Simulation summary

DFT-r2SCAN predicts that Co15Ni2Li15C64O64 (R3m) has a ρ of 1.76 g/cm³, an energy relative to competing phases of 357 meV atom⁻¹ and a cohesive energy of 5.65 eV per atom.

r2SCAN+U predicts that MnCaSi2O6 (C2/c) has an E_f of -3.04 eV per atom. When it is measured, the formation enthalpy is -2947.2 kJ/mol, or -3.0546 eV/atom (clinopyroxene, 298 K).

r2SCAN+rVV10 predicts that Sn4PdTe4 (P-43m) has a shear modulus G of 13 GPa and a tensile modulus of 35 GPa.

r2SCAN+rVV10 gives Ta8PdCu (R-3m) a calculated energy gap of 0.00 eV.

r2SCAN+rVV10 predicts that Ba5P3 (R-3m) (remark: the magnetic order is undecided) has a net magnetic moment μ of 0.12 μ_B/atom.

r2SCAN+rVV10 gives Cu2S (P4_32_12) a ρ of 6.14 g/cm³, an energy relative to competing phases of 26 meV atom⁻¹ and a cohesive energy of 3.98 eV per atom. In the lab, it shows a density of 5.93 g/cm³ (tetragonal, quenched high-pressure form, specific gravity). In the lab, Cu2S (phase not stated) shows a cohesive energy of 3.55 eV per atom (heats of formation).

DFT-r2SCAN gives ZnCs3F5 (I4/mcm) a compression modulus of 25 GPa.

DFT-r2SCAN gives InScLi2O4 (I-4m2) a compression modulus of 114 GPa.

DFT-r2SCAN gives Nb12K5O32 (P2/m) an E_f of -2.82 eV per atom.

r2SCANh predicts that ordered Cs0.5Na0.5InO2 (R-3m) has a calculated direct band gap of 3.68 eV, a calculated E_g (with SOC) of 3.61 eV and a ρ of 6.44 g/cm³.

DFT-HSE06 gives Ca3TeSe2 (Pmmn) a calculated direct band gap of 2.31 eV and a calculated E_g (with SOC) of 2.14 eV.

r2SCAN+rVV10 predicts that Hf16Ta4TlC16Sb8 (P-3m1) has a calculated energy gap of 0.00 eV.

DFT-r2SCAN predicts that HfBi4PbSr10O24 (P-1) has a compression modulus of 117 GPa.

DFT-r2SCAN predicts that a (11-1)-oriented W6OsTiBa16O40 surface (P1) has a surface energy σ of 0.47 J/m².

DFT-HSE06 gives GaZnIO6 (P321) a calculated energy gap of 3.55 eV.

r2SCAN+rVV10 gives the (010) surface of Ag3AsSe4 (Pmn21) an ionization energy of 5.32 eV.

r2SCAN+rVV10 predicts that the (11-20) surface of Tb7FeI12 (R-3) has a CO adsorption energy with the functional used in this calculation of -0.55 eV and a CO bond length after adsorption of 1.129 Å.

DFT-r2SCAN predicts that half-Heusler BiIrHf has a shear modulus G of 63 GPa and a tensile modulus of 165 GPa.

r2SCAN+rVV10 predicts that a (10-10)-oriented Bi3Zr2Mg3 surface (P6_3/mcm) has an E_vac − E_F of 3.52 eV.

r2SCAN+rVV10 predicts that Th4Ba2LiKCO3F12 (Cmmm) has a ρ of 7.13 g/cm³, an energy relative to competing phases of -13 meV atom⁻¹ and a cohesive energy of 6.34 eV per atom.

r2SCAN+rVV10 gives GdSc23Te12S24 (Pmm2) a compression modulus of 56 GPa.

DFT-HSE06 predicts that Pa2O3(OH)4·5H2O (C2) has a calculated energy gap of 5.28 eV.

r2SCAN+U predicts that CsCuMo3O10 (Pnma) has a shear modulus G of 18 GPa and a tensile modulus of 49 GPa.

r2SCAN+rVV10 gives the (010) surface of Ga11N11HF (Pmn21) an ionisation potential from a semi-local functional of 7.99 eV and a χ (semilocal DFT) of 5.42 eV.

DFT-r2SCAN gives ordered LaW0.5Mo0.5N3 (C2) a ρ of 6.47 g/cm³ and an energy relative to competing phases of 11 meV atom⁻¹.

DFT-r2SCAN gives the (001) surface of Sc3C2 (Fddd) an E_vac − E_F of 2.62 eV.

revTPSS gives Ga2Ag3Pt5 (P-6m2) a V/N of 16.7 Å³/atom.

DFT-r2SCAN gives a (114)-oriented GaPt4Mg surface (I4/mmm) a surface energy σ of 1.49 J/m².

DFT-HSE06 predicts that ordered Ag2AuIn1.5Ga1.5O6 (C2/m) has a V/N of 13.4 Å³/atom.

DFT-r2SCAN gives a (2-1-13)-oriented TaAl2LiO6 surface (R3) a surface energy σ of 1.67 J/m².

DFT-r2SCAN gives Ni5Nb (F-43m) a shear modulus G of 112 GPa and a tensile modulus of 289 GPa.

DFT-r2SCAN predicts that TaTiGdO6 (Pna2_1) has an E_f of -3.46 eV per atom.